r²SCAN+rVV10 gives parallel bilayer GaS sliding from the AbbA BccB to the AbbA CaaC configuration (8 GPa out-of-plane compression, bottom-to-top site notation, anions capitalized) (remark: not checked against measurements) a 2D elastic constant C12 of one layer of 22.9 N/m.